DFT results

compound; symmetry; case; method; remark; result; expt.
Cu2CdSiTeS3; Cm; holes; r²SCAN + SOC; The undoped crystal's own electrons and holes change the coefficient by 10 μV/K or more up to 10¹⁸ per cm³ at 900 K, and the second set's often at heavier doping and lower temperature too. Those values hang on the gap, and on giving electrons and holes the same relaxation time. r2SCAN usually makes a gap too narrow. HSE06 gives these bands a gap of 1.70 eV; "Seebeck coefficient at 600 K (doping 1e+18 per cm³) 706 μV/K; Seebeck coefficient at 600 K (doping 1e+19 per cm³) 508 μV/K; Seebeck coefficient at 600 K (doping 1e+20 per cm³) 312 μV/K; Seebeck coefficient at 600 K (doping 1e+21 per cm³) 136 μV/K"; -
SbBrO2F6; P2/c, No. 13; -; r²SCAN+rVV10; -; "rms displacement along one axis at 298 K (Sb) 0.128 Å; rms displacement along one axis at 298 K (Br) 0.137 Å; rms displacement along one axis at 298 K (O) 0.184 Å; rms displacement along one axis at 298 K (F) 0.175 Å"; -
K4CuV5O15Cl; P4, No. 75; -; r2SCAN; -; magnetic moment 0.0 μB/atom; -
CsGa3; I-4m2, No. 119; -; r2SCAN; -; "elastic constant (C11) 85.5 GPa; elastic constant (C12) 6.3 GPa; elastic constant (C13) 11.5 GPa; elastic constant (C33) 92.3 GPa; elastic constant (C44) 31.8 GPa; elastic constant (C66) 18.0 GPa"; -
CaTiTeO6; P-31c; at 300 K; r2SCAN; -; "cubic forces at classical thermal displacements percent of harmonic 14; four phonon percent of heat carrying phonons scattering 4; tunnelling percent of conductivity 5"; -
BaCa6V4O17; R-3m, No. 166; n-type conduction; HSE06 + SOC; The electrons are so heavy that they may hop rather than move in bands, which the calculation assumes; "Seebeck coefficient at 900 K (doping 1e+18 per cm³) -861 μV/K; Seebeck coefficient at 900 K (doping 1e+19 per cm³) -663 μV/K; Seebeck coefficient at 900 K (doping 1e+20 per cm³) -464 μV/K; Seebeck coefficient at 900 K (doping 1e+21 per cm³) -264 μV/K"; -
GeOSe; P2_1/c, No. 14; n-type conduction; HSE06 + SOC; -; "Seebeck coefficient at 900 K (doping 1e+18 per cm³) -568 μV/K; Seebeck coefficient at 900 K (doping 1e+19 per cm³) -372 μV/K; Seebeck coefficient at 900 K (doping 1e+20 per cm³) -190 μV/K; Seebeck coefficient at 900 K (doping 1e+21 per cm³) -66 μV/K"; -
LaRh6Ge4; P-6m2, No. 187; -; r2SCAN; -; "superconducting temperature at other mu star (0.10) 0.00 K; superconducting temperature at other mu star (0.16) 0.00 K"; -
IrP2O7; P-1; at 300 K; r2SCAN; -; "median free path (heat carriers) 56 nm; median speed (heat carriers) 3.2 km/s; median lifetime (heat carriers) 14 ps"; -
SrBi2O6; P63/mcm; -; r2SCAN; -; "electronic permittivity 3.98; ionic permittivity 6.50; refractive index 1.99; birefringence 0.296; reflectance below the gap 0.110; electronic polarisability 17.3 Å³ per formula unit"; -
YBi2O4Br; P4/mmm, No. 123; temperature: 300 K; r2SCAN; -; "frequency below which heat is carried (50%) 61 cm-1; frequency below which heat is carried (90%) 279 cm-1"; -
KCuO2; Cmcm, No. 63; temperature: 600 K; r2SCAN; -; "lattice thermal conductivity within one 100 nm grain (a) 0.71 W/(m K); lattice thermal conductivity within one 100 nm grain (b) 1.3 W/(m K); lattice thermal conductivity within one 100 nm grain (c) 6.4 W/(m K)"; -
Zr5Sb4; P6_3/mcm, No. 193; -; r2SCAN; -; "zero point swelling 0.33 % of volume; volume at 300 K 22.48 Å³/atom; density at 300 K 7.74 g/cm³; static bulk modulus 112 GPa; bulk modulus at 0 K 111 GPa; bulk modulus at 300 K 108 GPa"; -
wurtzite GaP; P63mc; -; r2SCAN; -; static dielectric constant 11; GaP (cubic, F-43m): static permittivity 11
K2NaInP2; Ibam; -; r²SCAN+rVV10 and r²SCAN; -; "strongest infrared line 214 cm-1; strongest infrared line's intensity 779 km/mol; total infrared intensity 1794 km/mol; highest polar longitudinal frequency 293 cm-1"; -
MnGe2Te4; R-3m; at 300 K; r²SCAN+rVV10; -; "frequency below which heat is carried (50%) 52 cm-1; frequency below which heat is carried (90%) 78 cm-1"; -
ScAlIrO6; P-31c, No. 163; temperature: 300 K; r2SCAN; -; "lattice thermal conductivity (a) 12 W/(m K); lattice thermal conductivity (b) 12 W/(m K); lattice thermal conductivity (c) 8.6 W/(m K)"; -
BaCaMgBi2; Cmc2_1, No. 36; n-type conduction; r²SCAN + SOC; The undoped crystal's own electrons and holes change the coefficient by 10 μV/K or more up to 10¹⁸ per cm³ at 300 K, up to 10¹⁹ at 600 K and up to 10²⁰ at 900 K, and the second set's often at heavier doping and lower temperature too. Those values hang on the gap, and on giving electrons and holes the same relaxation time. r2SCAN usually makes a gap too narrow. HSE06 gives these bands a gap of 0.11 eV; "highest power factor over relaxation time (with a coefficient of at least 100 microvolt per K, 600 K) 9.4 ×10¹⁰ W/(m K² s); highest power factor over relaxation time (with a coefficient of at least 100 microvolt per K, 900 K) 20 ×10¹⁰ W/(m K² s)"; -
NiSbSe; P2_13, No. 198; -; r2SCAN; -; "electron phonon coupling lambda 0.27; three lowest branches share of lambda 11 %; superconducting temperature 0.00 K; superconducting temperature anisotropic 0.00 K; Sommerfeld coefficient with phonon enhancement 4.9 mJ/(K² mol of formula units); states of both spins at Fermi level 0.55 per eV per atom"; -
SrCuInTe3; P2_1/m, No. 11; -; r²SCAN+rVV10; -; "rms displacement at 298 K (In, a) 0.134 Å; rms displacement at 298 K (In, b) 0.119 Å; rms displacement at 298 K (In, c) 0.124 Å; rms displacement at 298 K (Te, a) 0.118 Å; rms displacement at 298 K (Te, b) 0.110 Å; rms displacement at 298 K (Te, c) 0.108 Å"; -
Y2ZnTiO6; R3, No. 146; -; r2SCAN; -; "vibrational free energy (50 K) 62 meV/atom; vibrational free energy (100 K) 61 meV/atom; vibrational free energy (200 K) 52 meV/atom; vibrational free energy (298 K) 35 meV/atom; vibrational free energy (600 K) -54 meV/atom; vibrational free energy (1000 K) -227 meV/atom"; -
KTl2UI6; R3, No. 146; -; r²SCAN+U; -; "mean phonon frequency (K) 96 cm-1; mean phonon frequency (Tl) 37 cm-1; mean phonon frequency (U) 76 cm-1; mean phonon frequency (I) 59 cm-1"; -
Bi4MgTe7; P-3m1, No. 164; -; r²SCAN+rVV10 and r²SCAN; -; mean longitudinal polar phonon 16 meV; -
CsTaB2O6; Pmn2_1, No. 31; -; r2SCAN; -; "computed least direct gap 4.20 eV; computed band gap with spin-orbit coupling 3.91 eV"; -